Relaxed structures from a DFT study of gaseous AsMe2(NiPr2); name: (diisopropylamino)dimethylarsine

They can include metastable forms and fragments. An ion may have rearranged or come apart. Learned potentials proposed many of the starting structures.

The neutral form of AsMe2(NiPr2) (1 As, 8 C, 20 H and 1 N atoms, singlet), relaxed in ωB97X-D3(BJ):
30
pbc="F F F"
As -0.109 1.289 1.333
C -0.788 0.202 2.808
H -1.597 -0.474 2.495
H -1.171 0.872 3.593
H 0.04 -0.391 3.224
C -1.848 1.949 0.716
H -2.248 2.643 1.472
H -1.715 2.5 -0.226
H -2.575 1.137 0.564
C 1.447 1.391 -1.55
C 1.448 0.107 -0.711
C 2.72 -0.003 0.134
N 0.247 -0.038 0.117
C -0.768 -1 -0.303
C -1.316 -0.738 -1.712
C -0.27 -2.442 -0.152
H 0.541 1.455 -2.171
H 2.326 1.434 -2.214
H 1.478 2.279 -0.897
H 1.449 -0.744 -1.411
H 2.731 -0.954 0.688
H 3.623 0.05 -0.496
H 2.77 0.819 0.866
H -1.612 -0.883 0.394
H -1.711 0.286 -1.795
H -0.536 -0.867 -2.48
H -2.131 -1.442 -1.949
H -1.065 -3.163 -0.403
H 0.056 -2.626 0.883
H 0.584 -2.645 -0.818

The cation of AsMe2(NiPr2) (1 As, 8 C, 20 H and 1 N atoms, charge +1, doublet), relaxed in ωB97X-D3(BJ):
30
pbc="F F F"
As -0.636 0.734 1.533
C -2.414 -0.007 1.723
H -2.911 -0.074 0.746
H -2.966 0.695 2.365
H -2.391 -0.986 2.218
C -1.038 2.532 0.943
H -1.562 3.009 1.785
H -0.127 3.101 0.729
H -1.7 2.506 0.067
C 0.571 1.304 -1.841
C 1.135 0.405 -0.738
C 2.2 1.092 0.119
N 0.039 -0.152 0.088
C -0.156 -1.62 0.047
C -0.584 -2.047 -1.36
C 1.079 -2.367 0.556
H -0.211 0.788 -2.415
H 1.384 1.568 -2.535
H 0.157 2.24 -1.443
H 1.606 -0.462 -1.22
H 2.586 0.414 0.893
H 3.039 1.394 -0.524
H 1.819 2.002 0.606
H -0.988 -1.838 0.729
H -1.478 -1.499 -1.69
H 0.217 -1.897 -2.099
H -0.825 -3.12 -1.346
H 0.854 -3.443 0.596
H 1.353 -2.037 1.57
H 1.949 -2.237 -0.105

The neutral form of AsMe(NiPr2) (1 As, 7 C, 17 H and 1 N atoms, doublet), relaxed in ωB97X-D3(BJ):
26
pbc="F F F"
As 0.971 1.477 -1.323
C 1.406 0.289 -2.818
H 0.517 -0.058 -3.366
H 2.022 0.883 -3.511
H 1.994 -0.581 -2.489
C 1.209 0.948 1.983
C -0.086 0.747 1.189
C -0.964 2.003 1.213
N 0.191 0.281 -0.178
C -0.354 -1.021 -0.562
C 0.251 -2.16 0.266
C -1.887 -1.039 -0.532
H 0.991 1.232 3.025
H 1.806 0.024 1.988
H 1.822 1.744 1.53
H -0.654 -0.055 1.686
H -0.439 2.863 0.766
H -1.229 2.272 2.248
H -1.891 1.84 0.644
H -0.053 -1.19 -1.603
H 1.349 -2.149 0.19
H -0.018 -2.081 1.331
H -0.114 -3.135 -0.095
H -2.293 -0.235 -1.167
H -2.271 -2.003 -0.904
H -2.278 -0.899 0.489

The cation of AsMe(NiPr2) (1 As, 7 C, 17 H and 1 N atoms, charge +1, singlet), relaxed in ωB97X-D3(BJ):
26
pbc="F F F"
As 1.168 1.314 -1.196
C 1.335 0.319 -2.837
H 0.35 0.133 -3.292
H 1.936 0.935 -3.522
H 1.85 -0.64 -2.671
C 1.18 0.931 2.01
C -0.099 0.763 1.192
C -0.943 2.035 1.132
N 0.216 0.27 -0.192
C -0.322 -1.069 -0.558
C 0.283 -2.152 0.336
C -1.851 -1.052 -0.546
H 0.923 1.182 3.049
H 1.774 0.005 2.017
H 1.803 1.75 1.615
H -0.702 -0.033 1.648
H -0.367 2.879 0.719
H -1.259 2.316 2.147
H -1.845 1.887 0.52
H 0.004 -1.261 -1.586
H 1.382 -2.136 0.294
H -0.031 -2.051 1.386
H -0.058 -3.136 -0.016
H -2.247 -0.265 -1.204
H -2.22 -2.021 -0.912
H -2.259 -0.905 0.465

The anion of AsMe(NiPr2) (1 As, 7 C, 17 H and 1 N atoms, charge -1, singlet), relaxed in ωB97X-D3(BJ):
26
pbc="F F F"
As 0.763 1.111 -1.368
C -0.961 1.707 -2.187
H -1.595 2.265 -1.476
H -0.712 2.383 -3.027
H -1.55 0.865 -2.589
C 1.339 0.755 1.983
C -0.048 0.49 1.366
C -0.914 1.75 1.477
N -0.027 0.005 -0.008
C 0.016 -1.442 -0.169
C -0.797 -1.87 -1.396
C 1.432 -2.046 -0.245
H 1.255 1.136 3.018
H 1.949 -0.162 2.006
H 1.865 1.503 1.367
H -0.535 -0.299 1.978
H -0.482 2.537 0.836
H -0.96 2.117 2.518
H -1.936 1.542 1.123
H -0.48 -1.88 0.723
H -1.838 -1.521 -1.304
H -0.357 -1.405 -2.294
H -0.794 -2.968 -1.519
H 2.007 -1.836 0.669
H 1.396 -3.143 -0.384
H 1.965 -1.595 -1.099
